GaAs(110) (clean surface), surface Ga atom (bonded to 3 As, and to S of the adsorbate; 0.2 Å below the adsorbate-free surface's top heavy atom) beside the adsorbed product of the step H2S → SH* + H* (H2S dissociates at a bond to H), adsorbed at a surface density of 0.74 × 10¹⁴ per cm² / HSE06 ΔSCF on r²SCAN+rVV10 geometries (remark: its lab check passed, but had no case like this; the product may have lower forms) / Ga 2p3/2 binding energy shift relative to the substrate peak -0.07 eV
hydroxylated α-Al$_2$O$_3$(0001) surface with 15.3 bridging OH groups per nm², Ga atom (in C4H10Ga; bonded to 2 C, and to 2 O of the surface) of the adsorbed product of the step O-H* + GaEt3 → O-GaEt2* + C2H6, adsorbed at a surface density of 0.73 × 10¹⁴ per cm² / r²SCAN ΔSCF on r²SCAN+rVV10 geometries (remark: not checked against measurements; the product may have lower forms) / Ga 2p3/2 CLS relative to gas-phase GaEt3 reference (Ga bonded to 3 C) -1.62 eV / initial-state part of the Ga 2p3/2 shift (relative to Ga bonded to 3 C in gaseous GaEt3) -0.97 eV
amorphous InGaZnO$_4$ with a surface OH density of 6.9 nm⁻², surface Ga atom (bonded to 3 O, and to N of the adsorbate; 1.3 Å below the adsorbate-free surface's top heavy atom) beside the adsorbed product of the step O-Sn(NMe2)3* + H2O → O-Sn(NMe2)2(OH)* + HNMe2 (earlier: Sn(NMe2)4 binds at O-H and loses NMe2 as HNMe2), adsorbed at a surface density of 0.86 × 10¹⁴ per cm² / HSE06 ΔSCF on r²SCAN+rVV10 geometries (remark: its lab check passed, but had no case like this; one small patch, and a learned potential made the glass; the surface is metastable, as it has a lower form; the product may have lower forms) / Ga 2p3/2 binding energy shift relative to the substrate peak 0.31 eV
bare β-Si3N4(0001), Ga atom (in C2H5Ga; bonded to C, and to 3 N of the surface) of reacted GaEt3 (split into C2H5Ga (on N) and 2 × C2H5 (on Si)), coverage 0.67 per nm² / HSE06 ΔSCF on r²SCAN+rVV10 geometries (remark: not checked against measurements; the surface is metastable, as it has a lower form; other products may be lower) / Ga 2p3/2 CLS relative to gas-phase GaEt3 reference (Ga bonded to 3 C) 0.22 eV
bare β-Ga2O3(010), surface Ga atom (bonded to H and 3 O; 0.2 Å below the adsorbate-free surface's top heavy atom) beside reacted B2H6 (split into B2H5 (on O) and H (on Ga)), coverage 0.73 per nm² / HSE06 ΔSCF on r²SCAN+rVV10 geometries (remark: its lab check passed, but had no case like this; the surface is metastable, as it has a lower form; other products may be lower) / Ga 2p3/2 binding energy shift relative to the substrate peak -0.50 eV
GaN(10$\bar{1}$0) (clean surface), surface Ga atom (bonded to 3 N, and to O of the adsorbate; level with the adsorbate-free surface's top heavy atom) beside intact adsorbed AlMe2(OiPr), adsorbed at a surface density of 1.01 × 10¹⁴ per cm² / HSE06 ΔSCF on r²SCAN+rVV10 geometries (remark: its lab check passed, but had no case like this; at best metastable, as a reacted form is lower) / Ga 2p3/2 binding energy shift relative to the substrate peak 0.20 eV